PtMn (P4/mmm) (+1.6% uniaxial strain along [001]) was studied in PBEsol, where its energy relative to the unstrained structure equals 1.987 meV/atom and its uniaxial stress (tension positive) equals 3.090 GPa.
Within TPSS, Ni<sub>2</sub>PdMoGe<sub>2</sub> (P4mm, no. 99) (-1.5% uniaxial strain along [001]) is found to have a near-Fermi-level density of states (DOS, window half-width ≈ 0.2 eV) of 0.826 states/eV per atom.
rock-salt BaO (Fm-3m) was studied in PBEsol, where its volume equals 20.7 Å3/atom.
Within HSE06, AlBNP (Pmm2, no. 25) (-3% biaxial strain in the (010) plane) (remark: doubtful) is found to have an energy relative to the unstrained structure of 15.76 meV/atom.